We ran transition-state theory on r²SCAN+rVV10 on the reaction H* + H* → H2(g) (recombinative desorption) at the two atoms of one dimer (Si-H and Si-H) on H-covered 3C-SiC(001)-2×1 (1.52 nm² cell) (remark: this method missed its lab check on barriers; a higher saddle may lie on the way; other bonds change too) and found that its log10 k (k in s⁻¹) at 1100 °C is 1.1, its log10 k (k in s⁻¹) at 1350 °C is 3.1 and its log10 k (k in s⁻¹) at 1600 °C is 4.5.

When the reaction W(CO)6 → W(CO)5* + CO (neutral ligand's displacement) on hydroxylated HfO2 (monoclinic) (-111), 2.3 terminal + 2.3 bridging OH/nm^2 (A = 1.31 nm² per surface cell) is calculated with transition-state theory on ωB97M-V//r²SCAN+rVV10 (remark: not checked against measurements; a more strongly bound state lies off this path; the barrier may be largely the molecule's release from another site), the lg(k/s⁻¹), adsorbed state → TS, at 100 °C is -7.1, the lg(k/s⁻¹), adsorbed state → TS, at 200 °C is -2.9, the lg(k/s⁻¹), adsorbed state → TS, at 300 °C is -0.2 and the lg(k/s⁻¹), adsorbed state → TS, at 400 °C is 1.8.

We ran transition-state theory on rev-vdW-DF2//r²SCAN+rVV10 on the reaction O-H* + O-Zr(NEt2)3* → (O)2Zr(NEt2)2* + HNEt2 (later ligand exchange; following O-H* + Zr(NEt2)4 → O-Zr(NEt2)3* + HNEt2; the grafted Zr is bonded to two O of the surface) on hydroxylated m-ZrO2(-111) with 4.5 bridging OH per nm² (in-plane supercell area of 1.33 nm²) (remark: r2SCAN+rVV10 missed its lab check on barriers; the products lie above the transition state) and found that its log₁₀ k at 100 °C (barrier crossing, k in s⁻¹) is 1.1, its log₁₀ k at 200 °C (barrier crossing, k in s⁻¹) is 3.6, its log₁₀ k at 300 °C (barrier crossing, k in s⁻¹) is 5.2 and its log₁₀ k at 400 °C (barrier crossing, k in s⁻¹) is 6.3.

When the reaction In (second layer) + Si (top layer) → In (top layer) + Si (second layer) (direct exchange between the top two layers; the two bonded atoms swap places directly, with no adatom or vacancy to help) on clean Si(001)-2x1 with its in-plane lattice constant changed by −3.0% (A = 2.22 nm² per surface cell) is calculated with transition-state theory on rev-vdW-DF2//r²SCAN+rVV10 (remark: not checked against measurements; the surface rearranged as it relaxed; this method's largest rise lies between other states), the log10 of the rate coefficient in s⁻¹ for the barrier crossing out of an intermediate at 400 °C is 10.2, the log10 of the rate coefficient in s⁻¹ for the barrier crossing out of an intermediate at 600 °C is 10.9, the log10 of the rate coefficient in s⁻¹ for the barrier crossing out of an intermediate at 800 °C is 11.4 and the log10 of the rate coefficient in s⁻¹ for the barrier crossing out of an intermediate at 1000 °C is 11.7.

We ran transition-state theory on RPBE//r²SCAN+rVV10 on the reaction O-H* + O-InCl2* → (O)2InCl* + HCl (later ligand exchange; following O-H* + InCl3 → O-InCl2* + HCl; the grafted In is bonded to one O and one OH of the surface) on a-SiO2 slab with a surface OH concentration of 4.1 per nm² (in-plane supercell area of 1.45 nm²) (remark: r2SCAN+rVV10 missed its lab check on barriers; may be largely strain; one patch of a glass that a learned potential made; the saddle may be that of another motion) and found that its log₁₀ k at 100 °C (barrier crossing, k in s⁻¹) is -5.9, its log₁₀ k at 200 °C (barrier crossing, k in s⁻¹) is -1.8, its log₁₀ k at 300 °C (barrier crossing, k in s⁻¹) is 0.9 and its log₁₀ k at 400 °C (barrier crossing, k in s⁻¹) is 2.8.

We ran transition-state theory on RPBE//r²SCAN+rVV10 on the reaction Cl* + H* → HCl (ligand's removal by adsorbed hydrogen; following HCl → Cl* + H*) on clean Pt(111) (A = 1.07 nm² per surface cell) (remark: not checked against measurements; its electronic state is in doubt; the products lie above the transition state) and found that its log10 of the rate constant in s⁻¹ from the start of the path at 100 °C is 8.1, its log10 of the rate constant in s⁻¹ from the start of the path at 200 °C is 9.3, its log10 of the rate constant in s⁻¹ from the start of the path at 300 °C is 10.1 and its log10 of the rate constant in s⁻¹ from the start of the path at 400 °C is 10.6.

When the reaction Ru(EtCp)2 → C14H17Ru* + H* (dissociative adsorption) on bare Ir(111) (1.02 nm² cell) is calculated with transition-state theory on r²SCAN+rVV10 (remark: this method missed its lab check on barriers; a lower path may exist; other bonds change too), the lg(k/s⁻¹), adsorbed state → TS, at 100 °C is 3.8, the lg(k/s⁻¹), adsorbed state → TS, at 200 °C is 5.7, the lg(k/s⁻¹), adsorbed state → TS, at 300 °C is 6.9 and the lg(k/s⁻¹), adsorbed state → TS, at 400 °C is 7.7.

We ran transition-state theory on r²SCAN+rVV10 on the reaction Ga(C2H5)3(g) → Ga(C2H5)2* + C2H5* (dissociative adsorption; Ga(C2H5)2 goes to the As atom and C2H5 to the Al atom) at two bonded surface atoms (bare Al and bare As) on bare AlAs(110) (A = 1.36 nm² per surface cell) (remark: this method missed its lab check on barriers; a lower path may exist) and found that its lg(k/s⁻¹), adsorbed state → TS, at 400 °C is 10.7, its lg(k/s⁻¹), adsorbed state → TS, at 550 °C is 11.1 and its lg(k/s⁻¹), adsorbed state → TS, at 700 °C is 11.3.

We ran transition-state theory on r²SCAN+rVV10 on the reaction O-H* + Ge(OEt)4 → O-Ge(OEt)3* + EtOH (first ligand exchange) on hydroxylated α-Al2O3(0001) surface with 15.3 nm⁻² of bridging OH (in-plane supercell area of 1.37 nm²) (remark: this method missed its lab check on barriers; the products lie above the transition state) and found that its log10(k_f/s⁻¹) at 100 °C starting from the adsorbed pre-reaction complex is 9.3, its log10(k_f/s⁻¹) at 200 °C starting from the adsorbed pre-reaction complex is 10.0, its log10(k_f/s⁻¹) at 300 °C starting from the adsorbed pre-reaction complex is 10.5 and its log10(k_f/s⁻¹) at 400 °C starting from the adsorbed pre-reaction complex is 10.8.

We ran transition-state theory on HSE06-D3(BJ)//r²SCAN+rVV10 on the reaction Si-N-H* + Si2Cl6 → Si-N-Si(SiCl3)Cl2* + HCl (next cycle's ligand exchange; following N-H* + SiCl4 → N-SiCl3* + HCl and then N-SiCl3* + NH3 → N-SiCl2(NH2)* + HCl and then N-SiCl2(NH2)* + NH3 → N-SiCl(NH2)2* + HCl and then N-SiCl(NH2)2* + NH3 → N-Si(NH2)3* + HCl; the grafted Si is bonded to one NH of the surface; SiCl3 = trichlorosilyl) on β-Si3N4(0001) terminated with 6.0 NH2 and 6.0 NH groups per nm² (in-plane supercell area of 1.50 nm²) (remark: r2SCAN+rVV10 missed its lab check on barriers; the products lie above the transition state) and found that its log10(k_f/s⁻¹) at 100 °C starting from the adsorbed pre-reaction complex is 10.5, its log10(k_f/s⁻¹) at 200 °C starting from the adsorbed pre-reaction complex is 11.2, its log10(k_f/s⁻¹) at 300 °C starting from the adsorbed pre-reaction complex is 11.7 and its log10(k_f/s⁻¹) at 400 °C starting from the adsorbed pre-reaction complex is 12.0.

When the reaction SH* → S* + H* (decomposition of an adsorbed fragment; the group's H moves to a surface As atom that is bonded to its site) at two bonded surface atoms (Ga-SH and As-H) on otherwise adsorbate-free GaAs(110) surface (A = 1.35 nm² per surface cell) is calculated with transition-state theory on rev-vdW-DF2//r²SCAN+rVV10 (remark: r2SCAN+rVV10 missed its lab check on barriers), the log10 k (k in s⁻¹) at 400 °C is -0.6, the log10 k (k in s⁻¹) at 550 °C is 1.8 and the log10 k (k in s⁻¹) at 700 °C is 3.5.

We ran transition-state theory on r²SCAN+rVV10 on the etch step (*Si)2(*SiH)Si(NH2) + H2O(g) + H2O(g) → (*Si)2Si(NH2)(OH) + *SiH2 + H2O(g) (H2O breaking the Si-Si dimer bond, with a second H2O as the proton's relay) on silicon (100)-(2×1) surface whose dimers each carry one NH2 and one H, with NH2 always on the same side of the row (simulation cell of 1.18 nm²) (remark: this method missed its lab check on barriers; the saddle may be that of another motion) and found that its log₁₀[k(25 °C)/s⁻¹] for reaction from the adsorbed complex is -16.2, its log₁₀[k(250 °C)/s⁻¹] for reaction from the adsorbed complex is -4.4 and its log₁₀[k(600 °C)/s⁻¹] for reaction from the adsorbed complex is 1.9.

When the etch step *TaF2 + *F → TaF3(g) (the Ta is an adatom, and takes F from the terrace) on (110) surface of tantalum carrying 3.3 F per nm² on the terrace (surface area of 1.23 nm² per cell) is calculated with transition-state theory on r²SCAN+rVV10 (remark: not checked against measurements; the products lie above the transition state), the log10 k for crossing the barrier at 25 °C (k in s⁻¹) is -5.2, the log10 k for crossing the barrier at 250 °C (k in s⁻¹) is 2.5 and the log10 k for crossing the barrier at 600 °C (k in s⁻¹) is 6.6.

We ran transition-state theory on r²SCAN+rVV10 on the etch step *OH + *OH → *O + H2O(g) (H2O forming from OH and a neighbouring OH; once the site has reacted with 2 HF) on clean RuO2(110) surface (surface area of 1.18 nm² per cell) (remark: not checked against measurements; r2SCAN+rVV10's magnetism here may be an artefact; the initial surface may have a lower form; the products lie above the transition state) and found that its log10 k for crossing the barrier at 25 °C (k in s⁻¹) is -22.0, its log10 k for crossing the barrier at 250 °C (k in s⁻¹) is -6.7 and its log10 k for crossing the barrier at 600 °C (k in s⁻¹) is 1.5.

We ran transition-state theory on HSE06-D3(BJ)//r²SCAN+rVV10 on the etch step (*Ge)(*GeH)2GeF + HF(g) + H2O(g) → (*GeH)2GeF2 + *GeH + H2O(g) (HF breaking the Ge-Ge back bond, with H2O as the proton's relay) on H-Ge(110) surface with each top Ge atom singly terminated (simulation cell of 1.36 nm²) (remark: r2SCAN+rVV10 missed its lab check on barriers; a higher saddle may lie on the way; a lower path may exist) and found that its log₁₀[k(25 °C)/s⁻¹] for reaction from the adsorbed complex is -21.1, its log₁₀[k(250 °C)/s⁻¹] for reaction from the adsorbed complex is -7.3 and its log₁₀[k(600 °C)/s⁻¹] for reaction from the adsorbed complex is 0.0.

When the etch step *Zn + *SH + HF(g) + H2O(g) → *Zn-F + H2O(g) + H2S(g) (HF turning SH into H2S, with H2O as the proton's relay) on zinc-blende ZnS(110) with one H2S per top-layer Zn, one third dissociated into SH and H (surface area of 1.22 nm² per cell) is calculated with transition-state theory on HSE06-D3(BJ)//r²SCAN+rVV10 (remark: not checked against measurements; a lower path may exist; the products lie above the transition state; the reference surface relaxed to a lower form), the log10 of the rate coefficient in s⁻¹ for crossing the activation barrier from the adsorbed state, 25 °C is -7.1, the log10 of the rate coefficient in s⁻¹ for crossing the activation barrier from the adsorbed state, 250 °C is 1.0 and the log10 of the rate coefficient in s⁻¹ for crossing the activation barrier from the adsorbed state, 600 °C is 5.3.

When the ligand transfer F* + Hacac → acac* + HF, which hands acac to a top Al atom (originally bonded to 5 F) on amorphous AlF3 (1.39 nm² cell) is calculated with transition-state theory on r²SCAN+rVV10 (remark: this method missed its lab check on barriers; a higher saddle may lie on the way; a lower path may exist; one site of one small amorphous model; the barrier may be largely the molecule's release from another site; the products lie above the transition state), the log10 of the rate coefficient in s⁻¹ for crossing the activation barrier from the adsorbed state, 150 °C is -6.0, the log10 of the rate coefficient in s⁻¹ for crossing the activation barrier from the adsorbed state, 250 °C is -2.3 and the log10 of the rate coefficient in s⁻¹ for crossing the activation barrier from the adsorbed state, 350 °C is 0.3.

We ran transition-state theory on HSE06-D3(BJ)//r²SCAN+rVV10 on the reaction SiH4(g) → SiH3* + H* (dissociative adsorption) at the two atoms of one dimer (bare Ge and bare Ge) on clean Si(001)-2×1, with its top three layers of Ge (2.36 nm² cell) (remark: r2SCAN+rVV10 missed its lab check on barriers) and found that its lg(k/s⁻¹), adsorbed state → TS, at 800 °C is 8.5 and its lg(k/s⁻¹), adsorbed state → TS, at 1000 °C is 9.1.

We ran transition-state theory on r²SCAN+rVV10 on the reaction Te (adatom) + P (top layer) → Te (top layer) + P (adatom) (an adatom's exchange into the top layer) on bare GaP(110) (A = 1.25 nm² per surface cell) (remark: not checked against measurements) and found that its log10 k (k in s⁻¹) at 400 °C is 4.9, its log10 k (k in s⁻¹) at 550 °C is 6.4 and its log10 k (k in s⁻¹) at 700 °C is 7.4.

We ran transition-state theory on HSE06-D3(BJ)//r²SCAN+rVV10 on the reaction H* + H* → H2(g) (recombinative desorption) at two bonded surface atoms (In-H and As-H) on otherwise clean GaAs(110) (1.35 nm² cell) (remark: r2SCAN+rVV10 missed its lab check on barriers; a higher saddle may lie on the way) and found that its log10 k (k in s⁻¹) at 400 °C is 2.3, its log10 k (k in s⁻¹) at 550 °C is 4.3 and its log10 k (k in s⁻¹) at 700 °C is 5.7.

We ran transition-state theory on HSE06-D3(BJ)//r²SCAN+rVV10 on the ligand transfer F* + ZrCl4 → Cl* + ZrFCl3, which hands Cl to a top La atom (originally bonded to 9 F) on LaF3(0001) (1.33 nm² cell) (remark: r2SCAN+rVV10 missed its lab check on barriers; a higher saddle may lie on the way; a lower path may exist; the products lie above the transition state) and found that its log10 of the rate coefficient in s⁻¹ for crossing the activation barrier from the adsorbed state, 150 °C is 6.6, its log10 of the rate coefficient in s⁻¹ for crossing the activation barrier from the adsorbed state, 250 °C is 7.7 and its log10 of the rate coefficient in s⁻¹ for crossing the activation barrier from the adsorbed state, 350 °C is 8.4.

We ran transition-state theory on ωB97M-V//r²SCAN+rVV10 on the reaction O-H* + O-GaEt2* → (O)2GaEt* + C2H6 (later ligand exchange; following O-H* + GaEt3 → O-GaEt2* + C2H6; the grafted Ga is bonded to two O of the surface) on amorphous InGaZnO4 with 6.9 OH groups per square nanometer (A = 1.16 nm² per surface cell) (remark: r2SCAN+rVV10 missed its lab check on barriers; a higher saddle may lie on the way; a lower path may exist; one patch of a glass that a learned potential made) and found that its log10 k (k in s⁻¹) at 100 °C is -12.6, its log10 k (k in s⁻¹) at 200 °C is -7.4, its log10 k (k in s⁻¹) at 300 °C is -4.0 and its log10 k (k in s⁻¹) at 400 °C is -1.7.

When the reaction O-H* + O-Ta(NMe2)4* → (O)2Ta(NMe2)3* + HNMe2 (later ligand exchange; following O-H* + Ta(NMe2)5 → O-Ta(NMe2)4* + HNMe2; the grafted Ta is bonded to one O of the surface) on hydroxylated hexagonal La2O3(0001), with 10.0 OH per nm² (1.20 nm² cell) is calculated with transition-state theory on r²SCAN+rVV10 (remark: this method missed its lab check on barriers; the products lie above the transition state), the log10 k (k in s⁻¹) at 100 °C is 8.8, the log10 k (k in s⁻¹) at 200 °C is 9.6, the log10 k (k in s⁻¹) at 300 °C is 10.1 and the log10 k (k in s⁻¹) at 400 °C is 10.5.

We ran transition-state theory on r²SCAN+rVV10 on the reaction O-H* + InMe2(dmp) → O-InMe2* + NMe2Pr (first ligand exchange; dmp = 3-dimethylaminopropyl) on hydroxylated In2O3 (bixbyite) (111), 3.4 bridging OH/nm^2 (A = 1.78 nm² per surface cell) (remark: this method missed its lab check on barriers; a higher saddle may lie on the way) and found that its lg(k/s⁻¹), adsorbed state → TS, at 100 °C is 2.6, its lg(k/s⁻¹), adsorbed state → TS, at 200 °C is 4.7, its lg(k/s⁻¹), adsorbed state → TS, at 300 °C is 6.0 and its lg(k/s⁻¹), adsorbed state → TS, at 400 °C is 6.9.

We ran transition-state theory on r²SCAN+rVV10 on the reaction C2H5* + H* → C2H6(g) (recombinative desorption) at two bonded surface atoms (In-C2H5 and Sb-H) on otherwise adsorbate-free InSb(110) surface (A = 1.80 nm² per surface cell) (remark: this method missed its lab check on barriers) and found that its log10 k (k in s⁻¹) at 300 °C is 2.5, its log10 k (k in s⁻¹) at 400 °C is 4.1 and its log10 k (k in s⁻¹) at 500 °C is 5.2.

When the reaction SiCl3* → SiCl2* + Cl* (further dissociation; following Si2Cl6 → SiCl3* + SiCl3*; the grafted Si is bonded to no atom of the surface; SiCl3 = trichlorosilyl) on TiN(100) clean surface (A = 1.16 nm² per surface cell) is calculated with transition-state theory on r²SCAN+rVV10 (remark: not checked against measurements; its electronic state is in doubt), the log10 k (k in s⁻¹) at 100 °C is 2.6, the log10 k (k in s⁻¹) at 200 °C is 4.9, the log10 k (k in s⁻¹) at 300 °C is 6.3 and the log10 k (k in s⁻¹) at 400 °C is 7.3.

When the reaction F* + H* → HF(g) (recombinative desorption) at the two atoms of one dimer (Ge-F and Sn-H) on otherwise adsorbate-free Ge(001)-(2×1) (A = 2.56 nm² per surface cell) is calculated with transition-state theory on RPBE//r²SCAN+rVV10 (remark: r2SCAN+rVV10 missed its lab check on barriers), the log10 k (k in s⁻¹) at 300 °C is 0.4, the log10 k (k in s⁻¹) at 400 °C is 2.2 and the log10 k (k in s⁻¹) at 500 °C is 3.7.

When the reaction N2H4(g) → NH2* + NH2* (dissociative adsorption; NH2 goes to the In rest atom and NH2 to the In adatom) at an adatom and the nearest rest atom (bare In and bare In) on clean InN(0001)-(2×2) surface with In adatoms (A = 1.30 nm² per surface cell) is calculated with transition-state theory on HSE06-D3(BJ)//r²SCAN+rVV10 (remark: r2SCAN+rVV10 missed its lab check on barriers; a structure isn't fully relaxed; its electronic state is in doubt), the lg(k/s⁻¹), adsorbed state → TS, at 400 °C is 3.3, the lg(k/s⁻¹), adsorbed state → TS, at 550 °C is 5.3 and the lg(k/s⁻¹), adsorbed state → TS, at 700 °C is 6.6.

When the reaction B(C2H5)3(g) + NH2* → NH(B(C2H5)2)* + C2H6(g) (exchange with a surface group; the two bonds swap partners) at a surface Ga atom on H-passivated GaN(0001), except at the reaction site (75% H coverage of the top-layer atoms, H bonded to a neighbouring Ga, lateral cell area 1.05 nm²) is calculated with transition-state theory on HSE06-D3(BJ)//r²SCAN+rVV10 (remark: not checked against measurements; the surface rearranged as it relaxed), the log10 of the rate coefficient in s⁻¹ for the barrier crossing out of an intermediate at 700 °C is 5.6, the log10 of the rate coefficient in s⁻¹ for the barrier crossing out of an intermediate at 900 °C is 7.1 and the log10 of the rate coefficient in s⁻¹ for the barrier crossing out of an intermediate at 1100 °C is 8.1.

When the etch step *GaF2 + F2(g) → *GaF2-F + F (on 1 P), where F is shared with Ga (F2 splitting its F-F bond; once the site has reacted with 2 F2) on pristine GaP(110) (simulation cell of 1.25 nm²) is calculated with transition-state theory on RPBE//r²SCAN+rVV10 (remark: not checked against measurements; a barrierless path may exist; a higher saddle may lie on the way; a lower path may exist; a surface atom is also pulled from its site; the molecule first splits at other atoms; the saddle covers only a later part of the step), the log10(k/s⁻¹) for barrier crossing from the start of the reaction path at 25 °C is 2.7, the log10(k/s⁻¹) for barrier crossing from the start of the reaction path at 250 °C is 6.9 and the log10(k/s⁻¹) for barrier crossing from the start of the reaction path at 600 °C is 9.2.

We ran transition-state theory on rev-vdW-DF2//r²SCAN+rVV10 on the reaction N-AlH2(NMe3)* + NH3 → N-AlH(NH2)(NMe3)* + H2 (co-reactant's ligand exchange; following N-H* + AlH3(NMe3) → N-AlH2(NMe3)* + H2; the grafted Al is bonded to one N and two NH2 of the surface) on AlN(10-10) slab whose top Al atoms each carry one NH2 and whose top N atoms each carry one H (in-plane supercell area of 0.93 nm²) (remark: r2SCAN+rVV10 missed its lab check on barriers) and found that its log10(k_f/s⁻¹) at 300 °C starting from the adsorbed pre-reaction complex is 6.6 and its log10(k_f/s⁻¹) at 400 °C starting from the adsorbed pre-reaction complex is 7.4.

When the reaction O-ZnMe* + H2O → O-Zn(OH)* + CH4 (co-reactant's ligand exchange; following O-H* + ZnMe2 → O-ZnMe* + CH4; the grafted Zn is bonded to one O and two OH of the surface) on hydroxyl-terminated β-Ga2O3(010), 5.8 terminal OH and 5.8 bridging OH per nm² (A = 1.37 nm² per surface cell) is calculated with transition-state theory on ωB97M-V//r²SCAN+rVV10 (remark: r2SCAN+rVV10 missed its lab check on barriers), the lg(k/s⁻¹), adsorbed state → TS, at 300 °C is 3.0 and the lg(k/s⁻¹), adsorbed state → TS, at 400 °C is 4.4.